Calculated properties

Formula & Space group & System & Theory & Remark & Result \\
\hline
Al4Hf2NbC6 & R-3m & Pb substituting for Al (4-fold site), 1 in 16 & DFT (r2SCAN) & - & mean density of states in a window of roughly ±0.4 eV centred on E$_{F}$ 0.136 states/eV per atom \\
pentatantalum trisilicide & Fmmm & In replacing Si (In$_{\mathrm{Si}}$) (10-fold site), on 1 of 12 sublattice sites & r²SCAN+SOC & - & mean density of states in a window of roughly ±0.4 eV centred on E$_{F}$ 0.316 states/eV per atom \\
CaPdCuGa & R3m & neutral Ca-on-Pd antisite, 32-atom cell & DFT-PBEsol & - & mean density of states in a window of roughly ±0.4 eV centred on E$_{F}$ 0.465 states/eV per atom \\
Ni$_{3}$PdTi$_{2}$ZrP$_{4}$ & Pm & - & optPBE-vdW & - & mean density of states in a window of roughly ±0.4 eV centred on E$_{F}$ 0.454 states/eV per atom \\
platinum telluride (PtTe) & R$\bar{3}$m & I replacing Te (I$_{\mathrm{Te}}$), on 1 of 26 sublattice sites & HSE06+D3(BJ) & - & mean density of states in a window of roughly ±0.4 eV centred on E$_{F}$ 0.361 states/eV per atom \\
intermetallic Rh$_{2}$Ni$_{5}$Al$_{7}$ & P2/m & neutral Ni-on-Al antisite (Ni$_{\mathrm{Al}}$) (site 4 of 4), 28-atom supercell & DFT (r2SCAN) & - & mean density of states in a window of roughly ±0.4 eV centred on E$_{F}$ 0.492 states/eV per atom \\
Sc2AsSe & P4/mmm & neutral As-on-Sc antisite (next to 4 As and 2 Se), 32-atom cell & hybrid DFT (HSE06) & - & mean density of states in a window of roughly ±0.4 eV centred on E$_{F}$ 0.333 states/eV per atom \\
Sr2PdNiAs4 & Pm & - & DFT (r2SCAN) & doubtful: the average over energy may be far from the value at the Fermi level itself, and can even change the other way & mean density of states in a window of roughly ±0.4 eV centred on E$_{F}$ 0.374 states/eV per atom \\
Ca3In4Ge2 & P31m & neutral In vacancy (12-fold site), 27-atom cell & DFT (r2SCAN) & - & mean density of states in a window of roughly ±0.4 eV centred on E$_{F}$ 0.297 states/eV per atom \\
Pt2Ni4Al5Ga & I4mm & far pair & DFT (r2SCAN) & - & mean density of states in a window of roughly ±0.4 eV centred on E$_{F}$ 0.391 states/eV per atom; pair association energy (negative favors association) 0.173 eV \\
intermetallic Ta$_{3}$WCo$_{8}$ & P3m1 & neutral Ta vacancy (V$_{\mathrm{Ta}}$) (next to 12 Co, 3 Ta and 1 W), 36-atom supercell & hybrid DFT (HSE06) & - & mean density of states in a window of roughly ±0.4 eV centred on E$_{F}$ 0.504 states/eV per atom; spin polarization near E$_{F}$ -5.82 %; total spin moment per cell 48.54 μB; highest spin moment of any atom 2.086 μB \\
lanthanum tin oxide (LaSnO) & P4/nmm & N replacing O (N$_{\mathrm{O}}$), on 1 of 8 sublattice sites & HSE12s & doubtful & mean density of states in a window of roughly ±0.4 eV centred on E$_{F}$ 0.258 states/eV per atom \\
intermetallic HfTa$_{2}$Cr$_{8}$Al & P3m1 & Zr replacing Ta (Zr$_{\mathrm{Ta}}$) (next to 12 Cr, 3 Hf and 1 Ta), on 1 of 6 sublattice sites & DFT (r2SCAN) & - & mean density of states in a window of roughly ±0.4 eV centred on E$_{F}$ 0.739 states/eV per atom \\
NaCl-type manganese mononitride & - & Bi replacing Mn (Bi$_{\mathrm{Mn}}$), on 1 of 16 sublattice sites & DFT (LDA) & not the ground state & mean density of states in a window of roughly ±0.4 eV centred on E$_{F}$ 0.654 states/eV per atom; spin polarization near E$_{F}$ 1.31 %; highest spin moment of any atom 3.006 μB \\
AuAgIn & P3m1 & neutral Au vacancy (site 2 of 4), 48-atom cell & DFT (r2SCAN) & doubtful & mean density of states in a window of roughly ±0.4 eV centred on E$_{F}$ 0.276 states/eV per atom \\
intermetallic Ni$_{7}$Zn & Fm$\bar{3}$m & neutral O interstitial defect (O$_{\mathrm{i}}$), 32-atom supercell & DFT (r2SCAN) & - & mean density of states in a window of roughly ±0.4 eV centred on E$_{F}$ 0.989 states/eV per atom; spin polarization near E$_{F}$ -60.21 %; highest spin moment of any atom 0.771 μB \\